Calculated properties

| Compound | Symmetry | System | Method | Remark | ²⁵Mg Fermi contact term a_iso [MHz] | Anisotropic ²⁵Mg hyperfine coupling constant b (A∥ = a + 2b) [MHz] |
|---|---|---|---|---|---|---|
| MgO | Fm-3m | F_O-B_Mg complex, charge +1, spin 1/2, about Cs symmetry, nucleus: Mg with 6 O at 2.04 to 2.11 Å and 1 B at 2.54 Å, 2.54 Å from the atom with the most spin, mean of 2 alike | r2SCAN on HSE06 geometries | the isotropic part lacks core polarization | -3.93 | -0.14 |